## Ra2NiCl6 [Fm-3m, No. 225]
r²SCAN+U+rVV10 results
field gradient's asymmetry (Ra): 0.00

## RhIrPt14 [Amm2, No. 38]
DFT-r2SCAN results
field gradient's asymmetry (Rh): 0.07
field gradient Vzz (Ir): 2.14 ×10²¹ V/m²
field gradient's asymmetry (Ir): 0.44
quadrupole coupling size (Ir): 42.2 MHz
highest NQR line (Ir): 21.8 MHz